First-principles data

Si dangling bond back-bonded to two Si and one O near the SiO2/Si(001) interface, 1.3 Å on the silicon side of interface no. 1 by HISS (remark: one site in one model; shallow levels aren't counted) → preferred charge state for a Fermi level at the Si valence-band edge 1 e, charge state of lowest formation energy at the Si conduction band minimum 0.00 e